Simulation summary

compound  space group  system  method  remark  density of states within about 0.2 eV of the Fermi level [states/eV per atom]
BaCuTiO4  #107  P = 8 GPa  PBE  doubtful  0.093